Calculated properties

r2SCAN+rVV10 gives the Mo(110)/w-Al$_{0.67}$Sc$_{0.33}$N(0001)/Mo(110) capacitor in short circuit (8 cation planes thick, ordered alloy with zigzag chains of the rarer cation, bcc Mo strained to fit the film, abrupt single-domain model, with Al in place of all the outermost cations at its top interface, polarized away from the top interface, at the interface that the polarization points toward) (remark: not checked against measurements) a N$_{contacts}$/A for N(film)–Mo(electrode) of 1.2 per nm², a length of the shortest contact between nitrogen in the film and molybdenum in the electrode of 2.61 Å, an average N(film)–Mo(electrode) contact distance of 2.61 Å, a N$_{contacts}$/A for Al(film)–Mo(electrode) of 14.5 per nm², a length of the shortest contact between aluminum in the film and molybdenum in the electrode of 2.76 Å and an average Al(film)–Mo(electrode) contact distance of 2.91 Å.